1. amorphous InGaZnO4 of low density (5.24 g/cm³), Zn atom (bonded to 4 O; 1.93 Å from the defect) at an O vacancy (charge 0; the missing O was bonded to 2 Ga and 1 Zn; nearest metals Ga at 1.5 Å, Ga at 1.6 Å, Zn at 1.9 Å, Zn at 3.1 Å and Ga at 3.7 Å): r2SCAN (remark: not checked against measurements; a learned potential made the glass; with the core hole its sign may differ) initial-state chemical shift of the Zn 1s binding energy from its mean in the defect-free film 0.44 eV, initial-state Zn 1s core-level shift (CLS) from the same atom's binding energy in the pristine structure 0.30 eV